Calculated properties

Compound	Symmetry	Theory	Remark	Result
P-4m2 AlInAs2(001) [zincblende (100)] on F-43m ZnS(100)	-	r2SCAN+rVV10 with HSE06 band edges	-	valence offset (film less substrate) 0.953 eV; conduction offset (film less substrate) -1.05 eV
lithium fluorosulfate	C2/m	an optimally tuned hybrid (PBE-based)	-	calculated excess of the least direct gap over the band gap, by the optimally tuned hybrid 0.00 eV; tuned share of exact exchange at short range 45.2 %; spread of the Wannier function that it's tuned on 2.51 Å²
P41212 SiO2(101) on C2/c SnNb2O6(001)	-	r2SCAN+rVV10 with HSE06 band edges	-	valence offset (film less substrate) -2.67 eV; conduction offset (film less substrate) 2.41 eV
PbI2/PdS2 bilayer	-	r2SCAN+rVV10 with HSE06 band edges	this method failed a lab check: barrier for holes	hole barrier from the lower sheet into the upper 0.608 eV